First-principles data

| Formula | Space group | Case | Method | Remark | Result |
|---|---|---|---|---|---|
| monoclinic MgZn7O8 | Cm, #8 | O_{i} center | r2SCAN with HSE06 band edges | further charges may be stable | unpaired electron number in the q = +1 state 1; unpaired electron number in the q = 0 state 0.00; unpaired electron number in the q = -2 state 0.00 |
| monoclinic Ag2MgSiSe3S | Cm, #8 | N_{S} center | r2SCAN with HSE06 band edges | further charges may be stable | unpaired electron number in the q = 0 state 1; unpaired electron number in the q = -1 state 0.00 |